LDA gives Rh4Pt6Ni2CuAu3 (space group P1) (remark: doubtful) a net spin moment of 0.11 μ_B/atom.